DFT results

Formula  Symmetry  System  Method  Result
Ni4IrNb  F-43m  neutral Nb_Ir, 24-atom cell  DFT-HSE06  DOS within ~0.4 eV of E_F 0.679 states/eV per atom
NbTiZr2N4  P-6m2  neutral V_N (7-fold site), 72-atom cell  HISS  DOS within ~0.4 eV of E_F 0.268 states/eV per atom
Sn2Fe  Fmmm  Be_Sn (site 1 of 2), 1 in 24  r²SCAN+rVV10  DOS within ~0.4 eV of E_F 0.411 states/eV per atom; spin polarization around the Fermi energy -0.09 %; total magnetic moment per cell 0.278 μ_B; maximum local spin moment 2.535 μ_B
SnTiZr2  P4/mmm  -  DFT-r2SCAN  DOS within ~0.4 eV of E_F 1.195 states/eV per atom
BaAg2Sb2  Cmme  -  WC  DOS within ~0.4 eV of E_F 0.325 states/eV per atom
Sn3ZnPt4Ca2  C222  Cd_Sn (4-fold site), 1 in 9  DFT-r2SCAN  DOS within ~0.4 eV of E_F 0.462 states/eV per atom
Rh2ScSi2  I4/mmm  Pt_Rh, 1 in 10  TM  DOS within ~0.4 eV of E_F 0.435 states/eV per atom
Al3RhMg2  R-3m  Co_Rh, 1 in 4  DFT-HSE06  DOS within ~0.4 eV of E_F 0.299 states/eV per atom
AuPdZr2  P4/mmm  neutral V_Au, 32-atom cell  r²SCAN+SOC  DOS within ~0.4 eV of E_F 0.991 states/eV per atom
NbTe5  Cmcm  -  HSE06+D3(BJ)  DOS within ~0.4 eV of E_F 0.353 states/eV per atom
Sn2In6Au7  R3  -  DFT (LDA)  DOS within ~0.4 eV of E_F 0.391 states/eV per atom
Ga5PtCa  P4/mmm  Al_Ga (12-fold site), 1 in 20  DFT (LDA)  DOS within ~0.4 eV of E_F 0.302 states/eV per atom
CuAuZr  P-6m2  -  TM  DOS within ~0.4 eV of E_F 0.623 states/eV per atom
CuPSe  Pnma  -  DFT-PBEsol  DOS within ~0.4 eV of E_F 0.209 states/eV per atom; arithmetic mean of the Voigt and Reuss shear moduli 27.92 GPa; Hill-averaged Young's modulus 75.16 GPa; VRH Poisson's ratio 0.346; aggregate compressional wave velocity V_P 4.835 km/s; shear sound speed (polycrystalline) 2.346 km/s
Ti  P6/mmm  Pd_Ti (11-fold site), 1 in 36  mBEEF  DOS within ~0.4 eV of E_F 1.112 states/eV per atom
Sr6Rh2Ag  P-31m  Pd substituting for Rh, 25% Pd  WC  DOS within ~0.4 eV of E_F 0.577 states/eV per atom